Computed values

Q: What does r2SCAN give for orthorhombic LaScGa$_{3}$ (space group Cmcm)?
A: The absorption of a small sphere in water (400 to 700 nm) is 15 μm²/μm³ and the absorption of a small sphere in water (700 to 1350 nm) is 5.6 μm²/μm³.

Task: estimate the r2SCAN+rVV10 result for C15H18N2O (space group P1).
Answer: electron density of states mass 2.9 m_e, effective density of conduction states at 300 K 1.3e+20 per cm³, distance to the next conduction band 0.26 eV, hole mass 5.6 m_e, hole density of states mass 7.2 m_e and effective density of valence states at 300 K 4.8e+20 per cm³

Task: estimate the r2SCAN result for monoclinic RbCaCuH$_{4}$ (space group P2$_{1}$/m).
Answer: electron density of states mass 1.6 m_e, effective density of conduction states at 300 K 5.3e+19 per cm³, distance to the next conduction band 0.21 eV, hole mass 2.6 m_e, hole density of states mass 4.6 m_e and effective density of valence states at 300 K 2.5e+20 per cm³

Q: What does r2SCAN give for CaPdAu2 (space group R-3m)?
A: The permittivity at 633 nm (ε1) is -6.7 and the permittivity at 633 nm (ε2) is 15.